Calculated properties

| Compound | System | Functional | Remark | Result |
|---|---|---|---|---|
| wurtzite-structure ZnO with 25% of its cation sites occupied by Cd | (0001) layer under equibiaxial strain of +3%, one Zn36Cd12O48 special quasi-random cell, domain-wall-free polarity inversion through the h-BN-like layered structure | HSE06 on r2SCAN+rVV10 geometries | - | calculated bandgap energy (at the transition state) 2.24 eV |
| Hf0.5Zr0.5O2:Ba (Pca2₁, 3.12% cation-site substitution, 1.56% of O sites vacant for charge balance) | biaxially strained (0%) (111) film, single Zr16Hf15BaO63 SQS, coherent polarization reversal, O-crossing path through Pbcm (cation planes traversed) | HSE06 on r2SCAN+rVV10 geometries | - | calculated bandgap energy (at the transition state) 5.13 eV |
| rock salt Zn0.67Mg0.33O with Ge on 4.17% of the cation sites and compensating vacancies on 4.17% of the cation sites | stress-free, one quasi-random Zn28Mg16Ge2O48 cell | HSE06 on r2SCAN+rVV10 geometries | this method missed its lab check | calculated bandgap energy (counting any defect levels) 3.61 eV |
| polar orthorhombic (Pca21) ZrO2 with Ti on 12.5% of the cation sites | (111) film at +2% biaxial strain, one quasi-random Zr28Ti4O64 cell, uniform polarization reversal through the tetragonal structure | HSE06 on r2SCAN+rVV10 geometries | the polar phase is strongly distorted | calculated bandgap energy (at the transition state) 4.73 eV |
| wurtzite AlN co-doped with Zn (16.7% of cation sites) and Si (16.7% of cation sites) | (0001) layer under equibiaxial strain of 0%, one Al32Zn8Si8N48 special quasi-random cell, domain-wall-free polarity inversion through the h-BN-like layered structure | HSE06 on r2SCAN+rVV10 geometries | - | calculated bandgap energy (at the transition state) 3.97 eV |
| rock-salt MgO with 1 Ge for Mg and 1 Mg vacancy in 16 formula units | lowest arrangement found, stress-free, space group I4/mmm | DD-PBE0 on r2SCAN+rVV10 geometries | not checked against measurements | calculated bandgap energy 7.47 eV |
| In-Y co-doped h-BN-like AlN (4.17% In, 4.17% Y of cation sites), constrained to be planar | unstressed, disorder represented by a single Al44In2Y2N48 quasirandom cell | r2SCAN+rVV10 | the same calculation in HSE06 missed its lab check | calculated bandgap energy (counting any defect levels) 3.29 eV |
| wurtzite Zn0.67Mg0.33O with uncompensated vacancies on 4.17% of the O sites | stress-free, one quasi-random Zn32Mg16O46 cell | HSE06 on r2SCAN+rVV10 geometries | this method missed its lab check | calculated bandgap energy (counting any defect levels) 3.21 eV |